Calculated properties

1. Ge5Si7C4 in Pm: HSE06 hybrid DFT (remark: doubtful) calculated lowest direct bandgap 0.454 eV
2. orthorhombic C2Cl4N3P in Cmcm, pressurized to 1 GPa: LC-ωPBE calculated lowest direct bandgap 10.89 eV
3. rhombohedral Sr3V2O8 in R-3m, (10-10) in-plane biaxial strain of +2%: N12 calculated lowest direct bandgap 3.702 eV; vs experimental value: unstrained Sr3V2O8 (rhombohedral, R-3m): optical gap 3.85 eV (fundamental absorption boundary, optical absorption)
4. Ag2CdSnS4 in Ama2: r2SCAN meta-GGA calculated lowest direct bandgap 0.400 eV
5. hexagonal LaAlSiO in P63mc, pressurized to 7.5 GPa: HSE06 hybrid DFT calculated lowest direct bandgap 1.604 eV, harmonic mean of the directional hole effective masses 0.716 m_e
6. trigonal K2GeF6, (0001) in-plane biaxial strain of +1.2%: DFT (PBEsol) calculated lowest direct bandgap 5.987 eV
7. rocksalt CaO in Fm-3m, uniaxial strain ∥ [110]: +1.2%: HSE06 hybrid DFT calculated lowest direct bandgap 5.693 eV, strain-induced change in total energy 1.191 meV per atom, σ (uniaxial, tension positive) 2.290 GPa; vs experimental value: unstrained CaO (NaCl type, Fm-3m): smallest direct gap 6.88 eV (single crystal, 2 K, direct gap at X point)
8. rhombohedral MgPb4Se5 in R-3m: HSE06 hybrid DFT calculated lowest direct bandgap 0.861 eV